DFT results

Crystal, System, Theory, Remark, Result
"CF2 adsorbed on fluorinated wurtzite ZnO(10-10), with 11.9 F per nm²", "coverage 0.75 per nm², intact", HSE06-D3//r2SCAN+rVV10, "not checked against measurements; the surface is metastable, as it has a lower form; at best metastable, as a reacted form is lower in r2SCAN+rVV10; a bond of the surface opens", E_ads (negative for stable adsorption) -1.73 eV
HF on amorphous SiO₂ with 2.1 trimethylsiloxy (OSiMe3) and 2.1 OH groups per nm², "coverage 0.69 per nm², intact", RPBE-D3//r2SCAN+rVV10, "not checked against measurements; distant slab atoms move, so it may depend on the cell's size; one small patch, and a learned potential made the glass; the surface is metastable, as it has a lower form", E_ads (negative for stable adsorption) -0.43 eV
F(ads) on Mo(110) predosed with N to 8.0 atoms per nm², 1.12 nm² cell, rev-vdW-DF2, this method missed its lab check on clean surfaces, adsorption energy (negative values indicate binding) -4.62 eV; adsorption energy relative to that on the clean surface (positive = destabilized) 0.56 eV
HfCp(NMe2)3 adsorbed on β-Si3N4(0001) with 6.0 NH2 and 6.0 NH per nm², "coverage 0.67 per nm², intact", RPBE-D3//r2SCAN+rVV10, not checked against measurements, E_ads (negative for stable adsorption) -0.78 eV
adsorbed N₂H₄ on Ru(0001) (cyclopentadienyl precoverage 1.3 nm⁻²), 1.59 nm² cell, r2SCAN+rVV10//rev-vdW-DF2, the same calculation in rev-vdW-DF2 missed its lab check on clean surfaces, adsorption energy (negative values indicate binding) -1.58 eV
Cl₂ adsorbate on non-crystalline Al₂O₃ with an areal density of 7.2 OH groups per nm², "coverage 0.90 per nm², intact", RPBE-D3//r2SCAN+rVV10, "not checked against measurements; one small patch, and a learned potential made the glass; the surface is metastable, as it has a lower form", E_ads (negative for stable adsorption) -0.56 eV
"NO adsorbed on Si(100)-(2×1), with one F on each dimer atom", "coverage 0.85 per nm², intact", rev-vdW-DF2//r2SCAN+rVV10, "not checked against measurements; at best metastable, as a reacted form is lower in r2SCAN+rVV10", E_ads (negative for stable adsorption) -0.26 eV
"Sn(NMe2)4 adsorbed on hydroxylated anatase TiO2(001), with 4.7 terminal OH per nm²", "coverage 0.78 per nm², intact", r2SCAN+rVV10, not checked against measurements; the real surface's reconstruction is left out, E_ads (negative for stable adsorption) -1.79 eV
SiH₃(NiPr₂) on the pristine bixbyite Y₂O₃ (111) surface, "coverage 0.52 per nm², intact", HSE06-D3//r2SCAN+rVV10, not checked against measurements, E_ads (negative for stable adsorption) -2.09 eV
"Ti(OiPr)4 adsorbed on hydroxylated monoclinic ZrO2(-111), with 4.5 bridging OH per nm²", "coverage 0.56 per nm², intact", ωB97M-V//r2SCAN+rVV10, not checked against measurements; a bond of the surface opens, E_ads (negative for stable adsorption) -3.37 eV
"H₂ adsorbed on the Si-precovered (2.6 nm⁻²), Ni/Si-terminated (111) surface of NiSi", 1.16 nm² cell, optB88-vdW//rev-vdW-DF2, the same calculation in rev-vdW-DF2 missed its lab check on clean surfaces, adsorption energy (negative values indicate binding) -0.08 eV; adsorption energy relative to that on the clean surface (positive = destabilized) 0.01 eV
MoF6 adsorbed on bare α-MoO3(010), "coverage 0.77 per nm², intact", rev-vdW-DF2//r2SCAN+rVV10, not checked against measurements, E_ads (negative for stable adsorption) -0.23 eV
H₂S on the bare TaC(100) surface, "coverage 0.78 per nm², intact", r2SCAN+rVV10, this method missed its lab check, E_ads (negative for stable adsorption) -0.79 eV
SiCl₂I₂/t-MoSi₂(112) (Si-terminated), -, r2SCAN+rVV10//rev-vdW-DF2, the same calculation in rev-vdW-DF2 missed its lab check; an adsorbate has partly split, "adsorption energy (negative values indicate binding) -0.75 eV; E_form using HCl, SiH₄, HI and H₂ gases as references -3.74 eV"
"CHF₃ on the Ge(100)-(2×1):Cl surface, one Cl on every dimer atom", "coverage 0.78 per nm², intact", HSE06-D3//r2SCAN+rVV10, not checked against measurements, E_ads (negative for stable adsorption) -0.15 eV
HNEt2 adsorbed on bare RuAl(110), "coverage 1.00 per nm², intact", rev-vdW-DF2, the same calculation in r2SCAN+rVV10 missed its lab check, E_ads (negative for stable adsorption) -1.32 eV
"H₂O on the GaN(101̄0) surface, terminated by F on the outermost Ga and H on the outermost N, one per atom", "coverage 1.01 per nm², intact", r2SCAN+rVV10, not checked against measurements, E_ads (negative for stable adsorption) -0.73 eV
"TiF4 adsorbed on fluorinated monoclinic HfO2(-111), with 18.3 F per nm²", "coverage 0.76 per nm², intact", RPBE-D3//r2SCAN+rVV10, "not checked against measurements; the surface is metastable, as it has a lower form; a bond of the surface opens", E_ads (negative for stable adsorption) -0.39 eV
MoF₆ adsorbate on non-crystalline InGaZnO₄ with an areal density of 6.9 OH groups per nm², "coverage 0.86 per nm², intact", RPBE-D3//r2SCAN+rVV10, "not checked against measurements; one small patch, and a learned potential made the glass; the surface is metastable, as it has a lower form; at best metastable, as a reacted form is lower in r2SCAN+rVV10; a bond of the surface opens", E_ads (negative for stable adsorption) -1.56 eV
"trisilylamine adsorbed on bare TiN(111), ending in Ti", "coverage 1.08 per nm², intact", rev-vdW-DF2, "the same calculation in r2SCAN+rVV10 missed its lab check; may include a change of the slab's magnetic state; at best metastable, as a reacted form is lower in r2SCAN+rVV10", E_ads (negative for stable adsorption) -6.59 eV
MoF₆ adsorbed on the bare (111) facet of Pt, "coverage 0.94 per nm², intact", vdW-DF2, the same calculation in r2SCAN+rVV10 missed its lab check, E_ads (negative for stable adsorption) -0.56 eV
AlCl₃ on freestanding 1L-MoSe₂, "coverage 0.66 per nm², intact", rev-vdW-DF2//r2SCAN+rVV10, "not checked against measurements; counts from the monomer, though the vapour can be largely dimers", E_ads (negative for stable adsorption) -0.71 eV
Co(acac)3 adsorbed on Co/Si-terminated CoSi(100) precovered with 15.4 Si per nm², "1.56 nm² cell, acac: acetylacetonate", RPBE//rev-vdW-DF2, the same calculation in rev-vdW-DF2 missed its lab check on clean surfaces; the surface itself rearranges; the layer is metastable, adsorption energy (negative values indicate binding) 1.99 eV; adsorption energy relative to that on the clean surface (positive = destabilized) 1.20 eV
BHCl₂ adsorbed on the Co (0001) facet, -, RPBE//rev-vdW-DF2, the same calculation in rev-vdW-DF2 missed its lab check, "adsorption energy (negative values indicate binding) -0.55 eV; formation energy E_f with respect to gaseous HCl, BH₃ and H₂ -2.17 eV"
MoF₄/β-Mo₂N(001) (mixed Mo/N termination), -, rev-vdW-DF2, this method missed its lab check, adsorption energy (negative values indicate binding) -5.36 eV; formation energy w.r.t. Mo(s) + HF(g) + H₂(g) -4.99 eV
C₂H₂ adsorbed on the bare (111) facet of Ir, "coverage 0.98 per nm², intact", vdW-DF2, the same calculation in r2SCAN+rVV10 missed its lab check, E_ads (negative for stable adsorption) -1.79 eV
Al(C₂H₅)Cl₂ adsorbed on θ-CuAl₂(001) with Al termination, -, r2SCAN+rVV10//rev-vdW-DF2, the same calculation in rev-vdW-DF2 missed its lab check, "adsorption energy (negative values indicate binding) -1.80 eV; formation energy referenced to solid Al and gas-phase CH₄, HCl and H₂ -2.47 eV"
HCHO adsorbed on the Cu (111) facet, -, rev-vdW-DF2, this method missed its lab check, "adsorption energy (negative values indicate binding) -0.29 eV; formation energy E_f with respect to gaseous CH₄, H₂O and H₂ 2.04 eV"
HfCl₄ on Hf/N-terminated HfN(100), -, rev-vdW-DF2, this method missed its lab check; the program warned about an electronic state, adsorption energy (negative values indicate binding) -4.36 eV; formation energy w.r.t. Hf(s) + HCl(g) + H₂(g) -9.92 eV
"HfCl4 adsorbed on θ-TaN(0001), with a full layer of NH in the places of the next N", "coverage 1.12 per nm², intact", r2SCAN+rVV10, not checked against measurements; an idealized termination, E_ads (negative for stable adsorption) -1.46 eV
"MoCl5 adsorbed on amorphous Si2N2O with 1.7 NH2, 3.4 OH and 3.4 NH per nm²", "coverage 0.85 per nm², intact", HSE06-D3//r2SCAN+rVV10, "not checked against measurements; one small patch, and a learned potential made the glass; the surface is metastable, as it has a lower form; a bond of the surface opens", E_ads (negative for stable adsorption) -1.68 eV
F₂ on the fully Si–H terminated 4H-SiC(0001) surface, "coverage 1.02 per nm², intact", ωB97M-V//r2SCAN+rVV10, "not checked against measurements; at best metastable, as a reacted form is lower in r2SCAN+rVV10", E_ads (negative for stable adsorption) -0.08 eV